Calculated properties

With PET-OMat-S (machine-learned potential), we obtain for Mg2CdHg3O6 (P3m1) a lowest ω_opt(Γ) (< 0 if imaginary) of -114.3 cm^-1.